Calculated properties

PBEsol predicts that a neutral barium interstitial in Ba2Mg4Sn3Sb [P-4m2] (simulation box of 30 atoms) has a N(E) within ~0.4 eV of EF of 0.242 states/eV per atom.

HSEsol+SOC predicts that an antimony-on-arsenic substitution (site 2 of 2) in ordered La4As2.5P0.5 [I-4] (x_Sb = 10%) has a N(E) within ~0.4 eV of EF of 0.668 states/eV per atom.

LDA gives ordered Mg0.5Cd2.5Ga [Amm2] a N(E) within ~0.4 eV of EF of 0.343 states/eV per atom.

HSE06 gives a neutral silicon vacancy defect (6-fold site) in Y2Au2Si3 [P21/m] (simulation box of 28 atoms) a N(E) within ~0.4 eV of EF of 0.247 states/eV per atom.

r²SCAN gives BaAg2Sn2 [Fmmm] a N(E) within ~0.4 eV of EF of 0.380 states/eV per atom.

LDA gives a zinc-on-aluminum substitution (8-fold site) in BaGa4Al3 [P4/mmm] (x_Zn = 16.7%) (remark: doubtful: the k-mesh, or the interpolation on it, may be too coarse) a N(E) within ~0.4 eV of EF of 0.245 states/eV per atom.

PBEsol predicts that CaNi3Al2 [P6/mmm] has a N(E) within ~0.4 eV of EF of 0.454 states/eV per atom.

HSE06 predicts that a chromium-on-molybdenum substitution (next to 12 Al) in TiMo2Al8 [Cm] (substituted fraction x = 1/10) has a N(E) within ~0.4 eV of EF of 0.302 states/eV per atom.

BEEF-vdW predicts that neutral interstitial hydrogen in BaGa3Al4 [P4/mmm] (simulation box of 32 atoms) has a N(E) within ~0.4 eV of EF of 0.247 states/eV per atom.

SCAN+rVV10 gives FeCo6Pd2 [C2/m] a N(E) within ~0.4 eV of EF of 0.767 states/eV per atom, a spin polarization around the Fermi energy of -65.78 % and a largest local magnetic moment (spin contribution) of 3.071 Bohr magnetons.

HSE06 predicts that a cobalt-on-copper substitution in La3Cu [Pnma] (x_Co = 25%) has a N(E) within ~0.4 eV of EF of 0.954 states/eV per atom.

r²SCAN-L predicts that a cadmium-on-aluminum substitution in Mg3Ag4Al [R-3m] (substituted fraction x = 1/4) has a N(E) within ~0.4 eV of EF of 0.270 states/eV per atom.

PBEsol+SOC predicts that Zn substituting for Ni (site 3 of 4) in Fe2Pt5Ni7 [P4/mmm] (14.3% Zn) has a N(E) within ~0.4 eV of EF of 1.216 states/eV per atom, a total spin magnetic moment of the cell of 10.3 Bohr magnetons, a largest local magnetic moment (spin contribution) of 2.813 Bohr magnetons and a maximum on-site orbital magnetic moment (absolute value) of 0.072 Bohr magnetons.

PBEsol gives YZrZn6 [P-6m2] a N(E) within ~0.4 eV of EF of 0.439 states/eV per atom.

LDA gives Zr substituting for Au in B11 TiAu [P4/nmm] (1 in 16) a N(E) within ~0.4 eV of EF of 0.770 states/eV per atom.

PBEsol gives a neutral O interstitial in Sc2MnPt9 [P4/mmm] (24-atom cell) a N(E) within ~0.4 eV of EF of 0.675 states/eV per atom, a spin polarization around the Fermi energy of 13.13 %, a total spin magnetic moment of the cell of 8.435 Bohr magnetons and a largest local magnetic moment (spin contribution) of 3.751 Bohr magnetons.